Simulation summary

We ran HSE06 hybrid DFT on an Al2 Ga2 N1 P3(11-20) slab (P3m1) (3.7 Å film) and found that its ionization energy is 6.4 eV. When Br6 Ca1 Pb2 (C2/m) is calculated with rVV10, the formation energy is -1.6 eV/atom. We ran PET-MAD-S 1.6 (machine-learned potential) on an Al2 Ga2 P1 Sb3(0 1 0) slab (Cm) (10.5 Å film) and found that its surface energy is 0.6 J/m2. When orthorhombic perovskite cadmium hafnate is calculated with HSE06 hybrid DFT, the calculated band gap is 4.0 eV.